RPBE predicts that a single Co adatom on 2 ML pseudomorphic Ni/Co(0001) (remark: the added element's arrangement is assumed) has a distance to the nearest Ni atom (at the easiest hop's saddle) of 2.22 Å, a height above the clean surface's outermost atom (at the easiest hop's saddle) of 1.71 Å, a Bader charge (at the easiest hop's saddle) of 0.19 e and a magnitude of its Hirshfeld spin moment (at the easiest hop's saddle) of 2.23 μB.